DFT results

With scalar-relativistic Hartree-Fock, we obtain for a pair of neutral O and F atoms in vacuum (lowest-lying state found, measured from the free-atom dissociation limit) (remark: not checked against measurements) an interaction energy (0.8 Å apart) of 25.37 eV, an interaction energy (0.9 Å apart) of 12.27 eV, an interaction energy (1 Å apart) of 5.603 eV, an interaction energy (1.1 Å apart) of 2.387 eV and an interaction energy (1.2 Å apart) of 1.019 eV.
With DD-RSH-CAM, we obtain for Al on Hf's site in HfZrO4 [Cmmm] (remark: this method missed its lab check) a transition level above valence band (+3/+2) of 1.15 eV, a transition level below conduction band (+3/+2) of 5.30 eV, a transition level above valence band (0/-1) of 1.63 eV and a transition level below conduction band (0/-1) of 4.82 eV.
With r²SCAN+rVV10, we obtain for the reaction Si-C + CH3OH → Si-OCH3 + H-C of one molecule with one Si-C bond in amorphous hydrogenated silicon carbonitride (a-SiCN:H) containing 39 at.% hydrogen (Si$_{36}$N$_{22}$C$_{28}$H$_{54}$ model) (minimum from a search over such bonds) (remark: this method missed its lab check on reaction energies; the glass is a bond-switching model) a reaction energy (from the free gas and the empty glass, negative if favourable) of -2.24 eV.
With DFT-LDA, we obtain for polar orthorhombic (Pca21) ZrO2 with Al on 3.12% of the cation sites, Sc on 3.12% of the cation sites and compensating vacancies on 1.56% of the O sites (stress-free, one quasi-random Zr30AlScO63 cell, single domain, axis 1 the long one and 3 along the polarization as counted from fluorite) (remark: not checked against measurements) a piezoelectric constant d33 of -2.9 pm/V, a piezoelectric constant d31 of 0.2 pm/V, a piezoelectric constant d32 of -3.0 pm/V, a piezoelectric constant d15 of -1.9 pm/V, a piezoelectric constant d24 of 12.3 pm/V and a piezoelectric constant d33,f of a clamped film (along c) of -3.92 pm/V.
Calculations on an O atom (bonded to 3 In; to 3 In and 1 Zn without the defect; 3.25 Å from the defect) at interstitial H (charge +1; as a hydroxyl; nearest metals Zn at 2.5 Å, Zn at 2.6 Å, In at 2.7 Å, In at 2.8 Å and Ga at 2.9 Å) in amorphous oxide with a metal composition of In:Ga:Zn = 1:1:2 with HSE06 on r²SCAN geometries (remark: such values missed their lab check; a learned potential made the glass; includes a lasting rearrangement of the glass) yield a quadrupole coupling C_Q of ¹⁷O of 4.17 MHz.
Calculations on the reaction Si-C + HF → Si-F + H-C of one molecule with one Si-C bond in organosilicate glass (SiCOH) with CH2 as a quarter of its bridges (modelled as Si32C16O48H32) (at one 1.87 Å bond picked for a low product, with the attacked Si bonded to 2 O and 2 C, and the leaving C to 2 H and 2 Si at angles of 107°, 111° and 116° to the bond) with PBE0-D3(BJ) on r²SCAN+rVV10 geometries (remark: barely checked against measurements; the glass is a bond-switching model; probably about 0.2 eV too low, to judge by coupled cluster on molecules) yield a transition-state energy (relative to the free gas and the empty glass) of 1.40 eV and an activation barrier (from the molecule's lowest state beside the bond) of 1.87 eV.
With ωB97M-V without VV10//ωB97X-D3(BJ), we obtain for gaseous InOBr (name: bromooxoindium) a dipole moment of 3.83 D.
Calculations on a Si atom (in SiH; bonded to H, and to O and 3 Ir of the surface; one of 2 alike) of reacted Si2H6 (split into HOSi (with O from the slab, on Ir), 4 × H (on Ir) and SiH (on Ir and O)) on (2×2) phase of fcc-site O on Ir(111) at 1/4 ML coverage (surface coverage 0.98 nm⁻²) with r²SCAN ΔSCF on r²SCAN+rVV10 geometries (remark: its lab check passed, but had no case like this; other products may be lower) yield a core-level Si 2p3/2 binding energy (from the Fermi level, calibrated to one measured line) of 100.59 eV.
With rev-vdW-DF2//r²SCAN+rVV10, we obtain for the reaction [C2H3O2]* + Ru(cymene)(chd) → [C2H3O2]Ru(cymene)* + chd (Ru(cymene)(chd) = (1,3-cyclohexadiene)(p-cymene)ruthenium) at a full inhibitor layer of acetic acid (bound by AcOH → C2H3O2* + ½ H2; 7.6 per nm²), less one molecule per cell, on clean (0001) surface of ruthenium (lateral cell area: 1.57 nm²) (remark: not checked against measurements; a spectator ligand has slipped on or left its metal; an unconfirmed saddle) a transition-state energy (relative to the separated reactants) of 2.36 eV and an activation barrier (from the adsorbed state) of 2.84 eV.
Calculations on N on Al's site in wurtzite AlN [P63mc] (charge -3, spin 1/2, about C1 symmetry, nucleus: Al with 4 N at 1.81 to 1.90 Å, 2.33 Å from the atom with the most spin) with HSE06 hybrid DFT (remark: the isotropic part lacks core polarization) yield a principal ²⁷Al hyperfine value (smallest in size) of 1.96 MHz, a principal ²⁷Al hyperfine value (middle in size) of 3.25 MHz and a principal ²⁷Al hyperfine value (largest in size) of 8.98 MHz.
With PBE0-D3(BJ)//ωB97X-D3(BJ), we obtain for the gas-phase ion-pair formation e⁻ + Fe(CO)4(NH3) → Fe(CO)4⁻ + NH3⁺ + e⁻ (remark: not checked against measurements; the double hybrid and the other functionals disagree) a thermochemical threshold energy at 0 K of 8.75 eV.
With r²SCAN+rVV10, we obtain for the reaction Si-O + H2 → Si-H + H-O of one molecule with one Si-O bond in amorphous-phase SiO$_{2}$ (pre-reaction complex at a representative 1.63 Å Si–O bond, attacked Si coordinated by 4 O, leaving O by 2 Si at 142° to that bond) (remark: a learned potential made the glass) a Bader charge of the attacked Si of 3.28 e, a Bader charge of the leaving O of -1.63 e, a Bader charge of the molecule's attacking H of -0.01 e and a Bader charge of the transferred H of 0.01 e.
With r2SCAN meta-GGA, we obtain for Zr2Au2In [P4/mbm] a lattice constant a of 7.487 Å and a lattice constant c of 3.677 Å.
With RPBE//rev-vdW-DF2, we obtain for decomposition of adsorbed Al(CH$_{3}$)F to adsorbed AlF and adsorbed CH$_{3}$ on Al/Ir-terminated IrAl(110) an activation barrier from the adsorbed reactant of 0.89 eV.
Calculations on the first intermediate in the aqueous cleavage of the Si-O bond of Si(OH)2F-OSiH3 (a cluster model of SiO2) by H3PO4 with H3O⁺ (3 further explicit waters, etchant at 1 mol/L, its parts already together, associative path; at this point: adduct) with ωB97M-V/SMD//B3LYP-D4 yield a Si-O Wiberg bond order (bond to the leaving group) of 0.69, an intrinsic atomic orbital charge on the central Si of 1.93 e and an intrinsic atomic orbital charge on the leaving O of -1.02 e.
With PBEsol ΔSCF on r²SCAN+rVV10 geometries, we obtain for a C atom (in C4H12NSi; bonded to 3 H and N; one of 2 alike) of the adsorbed product of the step N-H* + SiMe2(NMe2)2 → N-SiMe2(NMe2)* + HNMe2 on (0001) face of beta-Si$_{3}$N$_{4}$ bearing 6.0 NH$_{2}$ and 6.0 NH species per square nanometre (surface coverage 0.67 nm⁻²) (remark: its lab check passed, but had no case like this; the product may have lower forms) a core-level C 1s binding energy (from the vacuum level of the adsorbate-free surface, calibrated to one measured line) of 289.94 eV.